First-principles data

| formula | symmetry | system | method | computed bandgap energy [eV] |
|---|---|---|---|---|
| Sn3MgPbSe2Te3 | Amm2 | +1% equibiaxial strain in (001) | r2SCAN50 | 2.46 |